DFT results

With PBEsol+DMFT, we obtain for lanthanum titanium trioxide (LaTiO3) (P63/mmc) a max. long-lived d moment (PM state) of 0.514 μ_B, a maximum equal-time d-shell moment of 1.347 μ_B and a ratio of the quasiparticle effective mass to the band mass of 1.819.

With PET-MAD-S 1.6 (machine-learned potential), we obtain for ScAl6GaP8 (P3m1) (remark: without LO-TO splitting) a top zone-centre optical mode of 476 cm⁻¹.